1. Rh atom inserted into amorphous GeSe, Fermi level at the middle of the band gap: r²SCAN+rVV10 on r²SCAN geometries (remark: not checked against measurements; a learned potential made the glass) most stable charge state 0.00 e
2. an extra Ge atom in amorphous TiO2, Fermi level at mid-gap: PBEsol on r²SCAN geometries (remark: not checked against measurements; a learned potential made the glass) most stable charge state 4 e
3. interstitial Ge in phosphosilicate glass, one P to every eight Si, Fermi level at the middle of the band gap: DD-PBE0 on r²SCAN geometries (remark: not checked against measurements; the glass is a bond-switching model; no lower charge was tried) most stable charge state 2 e
4. Ga atom inserted into amorphous Ga2O3, Fermi level at the middle of the band gap: PBEsol on r²SCAN geometries (remark: not checked against measurements; a learned potential made the glass) most stable charge state 3 e